Computed values

When TaNbCr4 [I-4m2] is calculated with r²SCAN+rVV10 (remark: doubtful: it includes the strain energy of another functional's geometry), the TaCr2–NbCr2 mixing energy (Fd-3m endmembers as reference) is 0.702 meV atom⁻¹.